DFT results

[optB86b-vdW] single H-MoTe2 sheet lying on a polar single sheet of CuGaP2Se6, √3×√3 on 1×1 cells, rotated by 30°, the polar layer strained to fit, the polar layer's dipole away from H-MoTe2, which lies on its side without the Cu (remark: not checked against measurements; the polarity is only the starting one, as the polar layer doesn't keep both): valence band offset (H-MoTe2's edge minus the polar layer's) = -0.056 eV, valence band edge of H-MoTe2 relative to the vacuum below the polar layer = -5.007 eV, conduction band offset (H-MoTe2's edge minus the polar layer's) = 0.459 eV, conduction band edge of H-MoTe2 relative to the vacuum below the polar layer = -3.838 eV